We ran r2SCAN+rVV10 on I4/m Hf5Te4(110) on P63/mmc TiSe(10-10) and found that its work of separation is 0.64 J/m², its shortest distance across is 2.63 Å and its contact potential is -0.43 eV.